First-principles data

compound; space group; system; lab value; method; remark; result
orthorhombic La2Ru6InSi3; Pmm2; -; -; PBEsol; -; "cell length a 3.692 Å; lattice parameter b 5.585 Å; c-axis lattice parameter 10.09 Å"
(11-20) rhombohedral Al2PAs surface; R-3m; 9.1 Å film; -; r²SCAN; -; DOS near EF (about ±0.2 eV) 0.279 states/eV per atom
tetragonal Cd (cadmium); I4/mmm; (0 0 1) face, 13.1 Å film; Cd (P63/mmc): work function = 4.11 eV (approximate, surface-state dependent, photoelectric effect); LDA; -; electron work function 4.19 eV
(1 1 0) cubic CrFeCoZn surface; F-43m; 4.1 Å film; -; PBEsol; -; "mean nearest-neighbour (NN) spacing 2.352 Å; slab thickness between the outermost nuclei 2.409 Å; shortest interatomic contact 2.276 Å"
Sb4S3Se3; Pmc21; Te substituting for Se (5-fold site), 1 in 12; -; PBE+D3(BJ); -; energy of substitution 0.45 eV
(10-11) rhombohedral NiFe surface; R-3m; 6.4 Å film; -; r²SCAN; doubtful: it includes the strain energy of another functional's geometry; E_surf 2.31 J m-2
trigonal Zn6S5Se; P3m1; substitutional P on the S site (site 3 of 5), 1 in 20; -; vdW-DF-cx; doubtful: it includes the strain energy of another functional's geometry; energy of substitution 2.46 eV
orthorhombic SnGe2Si; I212121; -; -; GFN1-xTB (tight binding); -; atomic volume 25.4 Å³/atom